r2SCAN+rVV10 gives an m-Hf0.5Zr0.5O2 (001) slab in vacuum (P21/c, 4 cation layers) (alternating Hf/Zr layers, coverage of 2 H2O per 27 Å² surface cell on each side) (remark: not checked against measurements; sensitive to the arrangement of H) a mean bond length of OH bound to 2 cations (at the face with the lower vacuum level) of 2.19 Å, a mean Bader charge of OH bound to 2 cations (at the face with the lower vacuum level) of -0.70 e, a mean bond length of H2O bound to 1 cation (at the face with the lower vacuum level) of 2.34 Å and a mean Bader charge of H2O bound to 1 cation (at the face with the lower vacuum level) of 0.02 e.
r2SCAN+rVV10 gives the 5-cation-layer unsupported (011) slab of polar Pmn2_1 HfO2 (indexed on a 3.4 × 5.1 × 3.8 Å cell, with 2 H2O taken up on each face per 43 Å² cell, faces named by its polarization as cut) (remark: not checked against measurements; the film left that phase as it relaxed, and what it became depends on the search) a mean bond length of OH bound to 2 cations (at the polarization's negative face) of 2.19 Å, a mean Bader charge of OH bound to 2 cations (at the polarization's negative face) of -0.68 e, a mean bond length of H2O bound to 1 cation (at the polarization's negative face) of 2.30 Å and a mean Bader charge of H2O bound to 1 cation (at the polarization's negative face) of 0.00 e.
r2SCAN+rVV10 gives an unsupported 8-cation-layer (011) slab cleaved from ferroelectric o-ZrO2 (Pca21) (top and bottom surfaces each with 1 adsorbed NH3 per 38 Å² cell, polar direction c) (remark: not checked against measurements; it may have no barrier to the lower form; only metastable) a mean bond length of OH bound to 2 cations (at the polarization's negative face) of 2.21 Å and a mean Bader charge of OH bound to 2 cations (at the polarization's negative face) of -0.71 e.
r2SCAN+rVV10 gives a freestanding anatase (I41/amd) TiO2 (100) slab with 8 cation layers (2×1 slab model with a 72 Å² cross section, 2 H2O added to each of its two faces) (remark: not checked against measurements) a mean bond length of OH bound to 2 cations (at the surface) of 2.01 Å and a mean Bader charge of OH bound to 2 cations (at the surface) of -0.62 e.